According to r2SCAN, an extra H atom in amorphous Ti42C17N41 (in one cell, at the highest saddle of the easiest endless path, with nearby atoms N 1.30, Ti 1.83, Ti 2.10 Å away) (remark: a learned potential made the glass) has an imaginary wavenumber of H with the host held fixed, lowest of its three modes of 944 cm⁻¹, a ν_2 of H (fixed host, ν_1 ≤ ν_2 ≤ ν_3) of 708 cm⁻¹ and a highest of the three H vibrational frequencies with host atoms fixed of 1576 cm⁻¹.